According to rev-vdW-DF2, the band of the antisymmetric Al-N stretch of N bonded to three Al and Si (mixed with the skeletal bend at Al bonded to four N; the higher in wavenumber of 2 such; 2 modes per cell) at the reacting site after the step SiMe3(NMe2) → SiMe3* + NMe2* on clean AlN(10-10) slab (in-plane cell area of 0.9 nm²) (remark: the product may have lower forms) has a harmonic band position averaged over modes with intensities as weights of 640 cm-1. At the r²SCAN+rVV10 level, the band of the bend of OH bonded to Si (mixed with the Si-O stretch of OH bonded to Si; motion of the slab's own bonds; the higher in wavenumber of 2 such; one mode per cell) at the reacting site before the step Ga-O-H* + HfCl4 → Ga-O-HfCl3* + HCl (earlier: GaMe3 binds at O-H and loses Me as CH4, then H2O replaces the grafted group's Me with OH, releasing CH4 (twice)) on OH-terminated α-cristobalite SiO2(101) with 4.9 single Si-OH groups per nm² (in-plane cell area of 1.6 nm²) (remark: such values missed their lab check in r2SCAN+rVV10) shows a harmonic vibrational frequency of 915 cm-1. According to r²SCAN+rVV10, the band of the bend of CH bonded to two C and Ru (mixed with the wag of CH2 bonded to two C; the 2nd highest in wavenumber of 7 such; one mode per cell) at the reacting site after the step Ru(chd)(CO)3 → Ru(chd)(CO)2* + CO (chd = 1,3-cyclohexadiene) on (0001) face of beta-Si3N4 carrying 6.0 NH2 sites and 6.0 NH sites per nm² (in-plane cell area of 1.5 nm²) (remark: such values missed their lab check in r2SCAN+rVV10; the product may have lower forms) has a harmonic vibrational frequency of 1349 cm-1 and a harmonic wavenumber with deuterium substituted for hydrogen of 1167 cm-1. According to r²SCAN+rVV10, the band of the rock of CH3 bonded to C (mixed with the N-C stretch of CH3 bonded to N; the higher in wavenumber of 2 such; one mode per cell) at the reacting site after the step Si-H* + Hf(NEtMe)4 → Si-Hf(NEtMe)3* + HNEtMe on (2×1)-reconstructed Si(100) surface with each dimer atom capped by a single H (in-plane cell area of 1.2 nm²) (remark: the product may have lower forms) has a harmonic vibrational frequency of 1227 cm-1. According to HSE06 at r²SCAN's lattice, the (Si_Hf + Y_Hf) complex in ferroelectric orthorhombic hafnium oxide (charge -1, C1 symmetry, local vibrational mode: the highest of 3, mainly a stretch of O-Si) (remark: its lab check passed, but had no case like this) has a harmonic frequency of 847 cm-1. At the GGA-PBEsol level, the band of the Ga-O stretch of O bonded to Ga and Si (mixed with the Si-O stretch of O bonded to Ga and Si; symmetric Si-C stretch of CH3 bonded to Si; one mode per cell) at the reacting site after the step O-H* + SiMe3(NMe2) → O-SiMe3* + HNMe2 on amorphous InGaZnO4 with 6.9 OH/nm² (in-plane cell area of 1.2 nm²) (remark: such values missed their lab check in r2SCAN+rVV10; one small patch, and a learned potential made the glass; the product may have lower forms) shows a harmonic vibrational frequency of 478 cm-1. At the r²SCAN+rVV10 level, the band of the C-C stretch of CH bonded to two C, Mo and Pt (mixed with the bend of CH bonded to two C and three Mo; skeletal bend at CH bonded to two C and three Mo; the lower in wavenumber of 2 such; one mode per cell) at the reacting site after the step Pt(MeCp)Me3 → Pt(MeCp)Me2* + Me* on bare Mo(110) (1.1 nm² cell) (remark: such values missed their lab check in r2SCAN+rVV10; other bonds also changed, which the equation doesn't show; the product may have lower forms) shows a harmonic vibrational frequency of 776 cm-1. According to GGA-PBEsol, the band of the C-H stretch of CH3 bonded to Si (the lower in wavenumber of 2 such; one mode per cell) at the reacting site after the step SiMe3Cl → SiMe3* + Cl* on (0001)-oriented α-Al2O3 with a bare surface (in-plane cell area of 1.4 nm²) (remark: such values missed their lab check in r2SCAN+rVV10; other bonds also changed, which the equation doesn't show; the product may have lower forms) has a harmonic vibrational frequency of 2802 cm-1.